First-principles data

Crystal	Symmetry	System	Theory	Remark	Result
InSiO$_{3}$	P$\bar{3}$1m	substitutional C impurity at the O site	HSE06 hybrid DFT	-	transition level (+4/+2) above E$_{v}$ 1.46 eV; transition level (+4/+2) below E$_{c}$ 2.89 eV; transition level (+2/0) above E$_{v}$ 2.09 eV; transition level (+2/0) below E$_{c}$ 2.26 eV; acceptor level (0/−1) above E$_{v}$ 2.17 eV; acceptor level (0/−1) below E$_{c}$ 2.18 eV
BiSc(BO$_{3}$)$_{2}$	R$\bar{3}$	substitutional Ni impurity at the Sc site	r2SCAN with HSE06 band edges	-	donor level (+1/0) above E$_{v}$ 1.02 eV; donor level (+1/0) below E$_{c}$ 4.11 eV; acceptor level (0/−1) above E$_{v}$ 1.07 eV; acceptor level (0/−1) below E$_{c}$ 4.06 eV; transition level (−1/−3) above E$_{v}$ 4.67 eV; transition level (−1/−3) below E$_{c}$ 0.45 eV
Ag2CdSiS4	Pmn21	Ag vacancy	HSE06 hybrid DFT	further charges may be stable	transition level (+1/−1) above E$_{v}$ 0.04 eV; transition level (+1/−1) below E$_{c}$ 2.16 eV
La$_{3}$BO$_{3}$N$_{2}$	Pnma	substitutional C impurity at the O site, Wyckoff position 4c at (0.4, 0.25, 0.42)	DD-RSH-CAM	-	double donor level (+2/+1) above E$_{v}$ 1.18 eV; double donor level (+2/+1) below E$_{c}$ 1.51 eV; donor level (+1/0) above E$_{v}$ 1.87 eV; donor level (+1/0) below E$_{c}$ 0.82 eV; acceptor level (0/−1) above E$_{v}$ 1.90 eV; acceptor level (0/−1) below E$_{c}$ 0.79 eV
laurionite-type Pb(OH)I	-	substitutional C impurity at the O site	r2SCAN with HSE06 band edges	further charges may be stable	transition level (+4/+3) above E$_{v}$ 0.20 eV; transition level (+4/+3) below E$_{c}$ 3.49 eV; triple donor level (+3/+2) above E$_{v}$ 0.69 eV; triple donor level (+3/+2) below E$_{c}$ 2.99 eV; double donor level (+2/+1) above E$_{v}$ 1.54 eV; double donor level (+2/+1) below E$_{c}$ 2.14 eV
alpha-ZnP$_{2}$	P4$_{3}$2$_{1}$2	substitutional S impurity at the P site, 8b (0.01, 0.02, 0.37)	r2SCAN with HSE06 band edges	-	donor level (+1/0) above E$_{v}$ 1.47 eV; donor level (+1/0) below E$_{c}$ 0.68 eV; acceptor level (0/−1) above E$_{v}$ 1.68 eV; acceptor level (0/−1) below E$_{c}$ 0.47 eV
Sr4Se3S	P4/mmm	Ho on Sr's site, site 1a at 0 0 0	HSE06 hybrid DFT	further charges may be stable; 4f levels left out	donor level (+1/0) above E$_{v}$ 3.05 eV; donor level (+1/0) below E$_{c}$ 0.05 eV
Hf$_{3}$SnO$_{8}$ (hafnium tin oxide)	P2	substitutional Nb impurity at the Hf site, 1a (0, 0, 0)	DD-RSH-CAM	-	donor level (+1/0) above E$_{v}$ 4.56 eV; donor level (+1/0) below E$_{c}$ 2.25 eV; acceptor level (0/−1) above E$_{v}$ 5.46 eV; acceptor level (0/−1) below E$_{c}$ 1.34 eV
BaNdGaO4	P212121	Nd vacancy	r2SCAN with HSE06 band edges	4f levels left out	triple donor level (+3/+2) above E$_{v}$ 0.57 eV; triple donor level (+3/+2) below E$_{c}$ 4.90 eV; double donor level (+2/+1) above E$_{v}$ 0.98 eV; double donor level (+2/+1) below E$_{c}$ 4.50 eV; donor level (+1/0) above E$_{v}$ 1.03 eV; donor level (+1/0) below E$_{c}$ 4.44 eV
MgO (magnesium oxide)	-	vacancy–H complex (V$_{Mg}$–H$_{i}$)	HSE06 hybrid DFT	-	donor level (+1/0) above E$_{v}$ 0.24 eV; donor level (+1/0) below E$_{c}$ 6.30 eV; acceptor level (0/−1) above E$_{v}$ 0.72 eV; acceptor level (0/−1) below E$_{c}$ 5.83 eV; transition level (−1/−3) above E$_{v}$ 6.51 eV; transition level (−1/−3) below E$_{c}$ 0.03 eV
spinel ZnIn$_{2}$S$_{4}$	-	substitutional Li impurity at the Zn site	DD-RSH-CAM	-	transition level (+3/−1) above E$_{v}$ 0.85 eV; transition level (+3/−1) below E$_{c}$ 1.92 eV
ZrS$_{2}$ (zirconium sulfide)	P6$_{3}$mc	substitutional F impurity at the S site, 2a (0, 0, 0.12)	HSE06 hybrid DFT	-	donor level (+1/0) above E$_{v}$ 1.76 eV; donor level (+1/0) below E$_{c}$ 0.02 eV
AgMgGaSe$_{3}$ (silver magnesium gallium selenide)	Cm	vacancy on the Se sublattice, 2a (0.5, 0, 0.72)	HSE06 hybrid DFT	-	transition level (+2/0) above E$_{v}$ 0.21 eV; transition level (+2/0) below E$_{c}$ 1.09 eV
delafossite CuRhO$_{2}$	-	Cu-on-Rh antisite defect	r2SCAN with HSE06 band edges	further charges may be stable	double acceptor level (−1/−2) above E$_{v}$ 2.23 eV; double acceptor level (−1/−2) below E$_{c}$ 0.02 eV
β-GeSe$_{2}$	-	substitutional Br impurity at the Se site, at (0.23, 0.12, 0.9) on a 4e lattice site	r2SCAN+rVV10 with HSE06 band edges	-	donor level (+1/0) above E$_{v}$ 1.29 eV; donor level (+1/0) below E$_{c}$ 1.15 eV; acceptor level (0/−1) above E$_{v}$ 1.38 eV; acceptor level (0/−1) below E$_{c}$ 1.06 eV
dmitryivanovite (CaAl$_{2}$O$_{4}$)	-	substitutional Si impurity at the Al site, at (0.23, 0.06, 0.37) on a 4e lattice site	r2SCAN with HSE06 band edges	further charges may be stable	transition level (+1/−1) above E$_{v}$ 6.15 eV; transition level (+1/−1) below E$_{c}$ 0.11 eV
SrLaGaO$_{4}$ (strontium lanthanum gallium oxide)	I4mm	vacancy on the Sr sublattice	r2SCAN with HSE06 band edges	further charges may be stable	double acceptor level (−1/−2) above E$_{v}$ 1.41 eV; double acceptor level (−1/−2) below E$_{c}$ 3.38 eV
AuAlTe$_{2}$ (gold aluminum telluride)	P4$_{2}$/m	H in an interstitial position	HSE06 hybrid DFT	further charges may be stable	transition level (+1/−1) above E$_{v}$ 1.28 eV; transition level (+1/−1) below E$_{c}$ 1.14 eV
Ba$_{2}$OSe	Pmn2$_{1}$	substitutional La impurity at the Ba site, 2a (0, 0.07, 0)	HSE06 hybrid DFT	-	donor level (+1/0) above E$_{v}$ 2.88 eV; donor level (+1/0) below E$_{c}$ 0.02 eV
alpha-quartz SiO2	P3221	C on O's site next to Mg on Si's site	r2SCAN meta-GGA	C_O–Mg_Si(-3) may not be converged; C_O–Mg_Si(-4) may not be converged	transition level (−3/−4) above E$_{v}$ 6.84 eV
Y3CuGeSe7	P63	Cu vacancy	HSE06 hybrid DFT	further charges may be stable	transition level (+1/−1) above E$_{v}$ 0.25 eV; transition level (+1/−1) below E$_{c}$ 1.81 eV
HgCdTe$_{2}$ (mercury cadmium telluride)	Pmn2$_{1}$	substitutional Li impurity at the Hg site	r2SCAN+rVV10 with HSE06 band edges	-	acceptor level (0/−1) above E$_{v}$ 0.04 eV; acceptor level (0/−1) below E$_{c}$ 0.68 eV
AlN (aluminum nitride)	-	Li–H complex (Li$_{Al}$–H$_{i}$)	HSE06 hybrid DFT	-	donor level (+1/0) above E$_{v}$ 0.52 eV; donor level (+1/0) below E$_{c}$ 5.08 eV; acceptor level (0/−1) above E$_{v}$ 1.08 eV; acceptor level (0/−1) below E$_{c}$ 4.51 eV; transition level (−1/−3) above E$_{v}$ 5.03 eV; transition level (−1/−3) below E$_{c}$ 0.57 eV
K2NiF4-type Ca$_{2}$SiO$_{4}$	-	vacancy on the Si sublattice	HSE06 hybrid DFT	-	acceptor level (0/−1) above E$_{v}$ 1.41 eV; acceptor level (0/−1) below E$_{c}$ 4.72 eV; transition level (−3/−4) above E$_{v}$ 2.04 eV; transition level (−3/−4) below E$_{c}$ 4.09 eV